Compound, System, Method, Remark, Result
uncovered (111) face of iridium, "F atom (in F4W; bonded to W; one of 4 alike) of the adsorbed product of the step WF5* → WF4* + F* (earlier: WF6 dissociates at its bond to F), θ = 0.98 nm⁻²", r2SCAN on r2SCAN+rVV10 geometries, the product may have lower forms, "Bader charge of F (ground state) -0.61 e; Bader charge of F (with the core hole, counting its charge) 0.02 e; adsorbate's gain of Bader electrons with the core hole (which overstates the charge transfer) 0.70; range of the initial-state F 1s shifts over the like atoms (highest less lowest) 0.11 eV"
"a-SiOCN (11 at.% H, Si40O40N18C10H14 supercell)", one NO molecule, transition-state theory on PBE0-D3(BJ) on r2SCAN+rVV10 geometries, "not checked against measurements; the glass is a bond-switching model; the search can miss sites where the gas takes an electron or reacts; may hold only below about 10^5 Pa; uncertain by an order of magnitude or more; a real film may be far more permeable; in some cells the top is approximate, as no saddle converged, or the gas only turns or shifts at the saddle", "log10 of the permeability in mol/(m s Pa) (dilute gas, 25 °C, median over 5 cells) -25.2"